Pt6Mg2B in Fm-3m, No. 225 was studied in PBEsol, where its formation energy from the elements equals -0.66 eV/atom.

BiSnIn2Au in P3m1, No. 156 was studied in HSE06, where its formation energy from the elements equals -0.02 eV/atom.

Within HSE06, Ru2MoW in Cmmm, No. 65 (remark: doubtful: it includes the strain energy of another functional's geometry) is found to have a formation energy from the elements of 0.09 eV/atom.

Sn6S3Te2Se in Cm, No. 8 was studied in r2SCAN, where its formation energy from the elements equals -0.35 eV/atom.

PdNi5Hf3Mg3 in Cmm2, No. 35 was studied in SOGGA, where its formation energy from the elements equals -0.38 eV/atom.

Within PET-OMat-S (machine-learned potential), Sc3Rb2KTe6 in Cm, No. 8 is found to have a formation energy from the elements of -1.24 eV/atom.

Within PET-MAD-S 1.6 (machine-learned potential), SnPb6Te7 in R-3m, No. 166 is found to have a formation energy from the elements of -0.49 eV/atom.

Within r2SCAN, Al6AuSi2 in P-62m, No. 189 is found to have a formation energy from the elements of 0.01 eV/atom.

Within HSE06, AgYNa2I5Br in P1, No. 1 is found to have a formation energy from the elements of -1.42 eV/atom.

Within RPA@PBEsol, AlRh2Cu in Fm-3m, No. 225 (remark: doubtful: it includes the strain energy of another functional's geometry) is found to have a formation energy from the elements of -0.53 eV/atom.

Within r2SCAN-L, MoWNb2C4 in P3m1, No. 156 (remark: doubtful: it includes the strain energy of another functional's geometry) is found to have a formation energy from the elements of -0.23 eV/atom.

Within r2SCAN, MgCaBa in P4/nmm, No. 129 is found to have a formation energy from the elements of -0.04 eV/atom.